PdLaGe₂ (space group Cmcm), (001) slab, film 4.4 angstroms in thickness by HISS → WF 4.1 eV
Ga₃In (space group I4/mmm), (100) slab, film 6.1 angstroms in thickness by HISS → WF 4.3 eV
IrCoLaGe₂ (space group I-4m2), (100) slab, film 8.2 angstroms in thickness by HSE06 hybrid DFT → WF 4.1 eV
WMoCrC3 (space group P3m1), (11-20) surface, 8.5 Å film by HSEsol → WF 4.5 eV
Pt₂RhB (space group Pmmn), (100) slab, film 4.2 angstroms in thickness by SG4 → WF 5.1 eV
GaIrCaBa (space group R3m), (11-20) slab, film 6.5 angstroms in thickness by DFT-LDA → WF 2.1 eV
Mg3La3PdIn2, (10-10) film, about 13 Å thick (on the ordered crystal's own axes) by DFT (PBEsol) → WF 3.1 eV
Mo2GaC, (10-10) film, about 8 Å thick, with In for the outermost Ga by r2SCAN meta-GGA → WF 4.3 eV